We ran r2SCAN+rVV10 on C$_6$H$_{13}$FO$_5$ (No. 4) and found that its n-type DOS effective mass is 4.3 m₀, its effective density of states at the conduction band edge at 300 K is 2.3e+20 cm^-3, its energy offset of the second conduction band from the first is 0.26 eV, its hole effective mass m$_p$* is 6.4 m₀, its effective hole mass for density of states calculations is 8.4 m₀ and its effective density of states in the valence band at 300 K is 6.2e+20 cm^-3. When C$_{28}$H$_{22}$CuN$_4$O$_6$ (No. 2) is calculated with DFT-HSE06, the calculated minimum vertical gap between the valence and conduction bands is 2.57 eV.